{"formula": "α-cristobalite SiO₂(101) slab with 4.9 single Si–OH groups per square nanometer of surface", "case": "reaction In-O-H* + Ti(OMe)4 → In-O-Ti(OMe)3* + MeOH (next cycle's ligand exchange; following O-H* + InMe3 → O-InMe2* + CH4 and then O-InMe2* + H2O → O-InMe(OH)* + CH4 and then O-InMe(OH)* + H2O → O-In(OH)2* + CH4; the grafted In is bonded to one O and one OH of the surface), A_cell = 1.63 nm²", "xc": "transition-state theory on r2SCAN+rVV10", "remark": "this method missed its lab check on barriers; the products lie above the transition state; the starting surface has a lower form", "log10 of the rate constant of crossing the barrier in s⁻¹ (from the adsorbed state, 100 °C)": 1.8, "log10 of the rate constant of crossing the barrier in s⁻¹ (from the adsorbed state, 200 °C)": 4.3, "log10 of the rate constant of crossing the barrier in s⁻¹ (from the adsorbed state, 300 °C)": 5.8, "log10 of the rate constant of crossing the barrier in s⁻¹ (from the adsorbed state, 400 °C)": 7.0}